Computed values

Task: estimate the PBEsol ΔSCF on r²SCAN+rVV10 geometries result for an O atom (bonded to C and Si; O-C 1.41 Å, O-Si 1.69 Å) of intact adsorbed Si(OEt)4 on clean a-InGaZnO4 slab (adsorption density 0.86 nm⁻²) (remark: not checked against measurements; one small patch, and a learned potential made the glass; at best metastable, as a reacted form is lower).
Answer: core-level O 1s binding-energy shift (relative to O bonded to C and Si in gaseous Si(OEt)4) -0.55 eV